Computed values

According to HSE06, Hf6Co4Si3Ge3 in Amm2 (remark: doubtful: it includes the strain energy of another functional's geometry) has an E_form of -0.64 eV atom⁻¹.

According to PBEsol, CrTeO6 in P4/mmm has a V/N of 12.6 Å3/atom.

According to r2SCAN, CaMoO4 (calcium molybdate) in I4_1/a (at 16 GPa) has an effective mass of electrons of 3.48 m₀.

At the r2SCAN level, Ba2Ti2O5 in Pmmm shows a V/N of 14.3 Å3/atom.

At the LDA level, NiAs-type IrSn shows an electronic density of states near the Fermi level (within about 0.2 eV) of 0.382 states/eV per atom and an average v_F of 7.932 10⁵ m/s.

At the PBEsol level, NaUS4 in R-3m shows an electronic density of states near the Fermi level (within about 0.2 eV) of 0.697 states/eV per atom, a Voigt–Reuss–Hill shear modulus of 17.73 GPa, a Young's modulus (Voigt–Reuss–Hill average) of 46.44 GPa, a c11 of 118.6 GPa, a c12 of 69.95 GPa and a c13 of 19.83 GPa.

At the PBEsol level, Fe5CoNi2 in I4/mmm (-2% biaxial strain in the (001) plane) shows a computed E_g of 0.00 eV.

At the EAM (force field) level, CuPt in Pmma shows a V/N of 12.7 Å3/atom.

At the AM05 level, Mg2LaTaO6 in R-3 (+3% uniaxial strain along [11-20], other dimensions held) (remark: doubtful) shows an effective mass of electrons of 1.00 m₀.

At the PBEsol level, Ti5Co3 in P4/mmm (at 3 GPa) shows an electronic density of states near the Fermi level (within about 0.2 eV) of 0.871 states/eV per atom, a spin polarisation of the electronic states near the Fermi level of 0.32 % and a largest atomic spin magnetic moment of 0.369 Bohr magnetons.

At the vdW-DF3-opt1 level, NbInF3 in Pm-3m shows an E_form of -1.79 eV atom⁻¹.

At the r2SCAN level, V2MoO6 in P-31m shows an E_form of -2.49 eV atom⁻¹.